DFT results

crystal	symmetry	method	ΔH$_{mix}$ relative to AlSeAt (C2/m) and AlTeAt (C2/m) [meV atom⁻¹]
Al4TeSe3At4	P1	HSE06+D3(BJ)	6.041